Computed values

| formula | symmetry | theory | reflectance (λ = 450 nm) [%] | reflectance (λ = 550 nm) [%] | reflectance (λ = 633 nm) [%] | reflectance (λ = 650 nm) [%] |
|---|---|---|---|---|---|---|
| CaLa3Ru | #221 | r2SCAN | 47 | 51 | 48 | 49 |
| YSc2Pd2 | #127 | r2SCAN | 42 | 50 | 54 | 56 |